DFT results

Sr2LuBiO6 (space group Fm-3m) was studied in SevenNet-l3i5+D3(BJ) (machine-learned potential) (remark: doubtful: the cell is unstable against strain in DFT), where its G_Hill equals 69.29 GPa, its Young's modulus (Voigt–Reuss–Hill average) equals 176.9 GPa, its elastic modulus C11 equals 264.2 GPa, its elastic modulus C12 equals 65.46 GPa, its elastic modulus C44 equals 54.25 GPa and its νH equals 0.276.

MgBaSF2 (space group P4mm, No. 99) was studied in PET-MAD-S 1.6 (machine-learned potential), where its G_Hill equals 29.31 GPa, its Young's modulus (Voigt–Reuss–Hill average) equals 75.62 GPa, its elastic modulus C11 equals 108.4 GPa, its elastic modulus C12 equals 63.78 GPa, its elastic modulus C13 equals 37.43 GPa and its elastic modulus C33 equals 70.95 GPa.

Ni3Pt3Co3WMn2 (space group P-1, No. 2) was studied in MACE-MPA-0 (machine-learned potential), where its G_Hill equals 109.4 GPa, its Young's modulus (Voigt–Reuss–Hill average) equals 280.1 GPa, its ω_max(Γ) of the simulation cell equals 258.1 1/cm, its mixing enthalpy with respect to Pmmm MnCoPtNi and Pmmm WCoPtNi equals -28.71 meV/atom, its νH equals 0.280 and its vL (polycrystal) equals 5.225 km s⁻¹.

Within PBEsol, Ga5PAs2Sb2 (space group R3m) is found to have a G_Hill of 35.64 GPa, a Young's modulus (Voigt–Reuss–Hill average) of 89.74 GPa, an elastic modulus C11 of 112.5 GPa, an elastic modulus C12 of 40.57 GPa, an elastic modulus C13 of 30.89 GPa and an elastic modulus C33 of 128.5 GPa.

Within rev-vdW-DF2, In2BP3 (space group I-4m2, No. 119) is found to have a G_Hill of 37.11 GPa, a Young's modulus (Voigt–Reuss–Hill average) of 96.08 GPa, an elastic modulus C11 of 130.3 GPa, an elastic modulus C12 of 34.40 GPa and an elastic modulus C13 of 58.46 GPa.

In2Al2As3Bi (space group R3m, No. 160) was studied in PET-MAD-S 1.6 (machine-learned potential), where its G_Hill equals 25.62 GPa, its Young's modulus (Voigt–Reuss–Hill average) equals 66.63 GPa, its elastic modulus C11 equals 91.51 GPa, its elastic modulus C12 equals 37.86 GPa, its elastic modulus C13 equals 34.08 GPa and its elastic modulus C33 equals 106.5 GPa.

Within PET-OMat-S (machine-learned potential), Ca2MgPAs (space group Cmc21) is found to have a G_Hill of 29.45 GPa, a Young's modulus (Voigt–Reuss–Hill average) of 72.87 GPa, a νH of 0.237, a vL (polycrystal) of 5.509 km s⁻¹, a shear sound speed (polycrystalline) of 3.234 km s⁻¹ and a θD from elastic constants of 365.9 K.

Within SevenNet-0 (machine-learned potential), ZnPtZr (space group P-62m, No. 189) is found to have a G_Hill of 15.14 GPa, a Young's modulus (Voigt–Reuss–Hill average) of 43.81 GPa, an elastic modulus C11 of 175.5 GPa, an elastic modulus C12 of 151.9 GPa, an elastic modulus C13 of 130.5 GPa and an elastic modulus C33 of 130.9 GPa.

Cu2SiS3 (space group Imm2) was studied in PBEsol, where its G_Hill equals 37.31 GPa, its Young's modulus (Voigt–Reuss–Hill average) equals 98.85 GPa, its νH equals 0.325, its vL (polycrystal) equals 5.941 km s⁻¹ and its shear sound speed (polycrystalline) equals 3.026 km s⁻¹.

Within PET-OMat-S (machine-learned potential), CaB2GeO6 (space group R-3, No. 148) is found to have a G_Hill of 60.02 GPa, a Young's modulus (Voigt–Reuss–Hill average) of 155.2 GPa, an elastic modulus C11 of 300.6 GPa, an elastic modulus C12 of 92.08 GPa, an elastic modulus C13 of 68.71 GPa and an elastic modulus C33 of 145.3 GPa.

HgLiKSe2 (space group I-4m2, No. 119) was studied in PET-OMAD-S (machine-learned potential), where its G_Hill equals 9.70 GPa, its Young's modulus (Voigt–Reuss–Hill average) equals 25.64 GPa, its elastic modulus C11 equals 56.07 GPa, its elastic modulus C12 equals 7.71 GPa, its elastic modulus C13 equals 12.59 GPa and its elastic modulus C33 equals 38.97 GPa.

Within EAM (force field), Ni5Ta (space group F-43m, No. 216) is found to have a G_Hill of 63.66 GPa, a Young's modulus (Voigt–Reuss–Hill average) of 168.3 GPa, an elastic modulus C11 of 226.8 GPa, an elastic modulus C12 of 122.8 GPa, an elastic modulus C44 of 72.89 GPa and a νH of 0.322.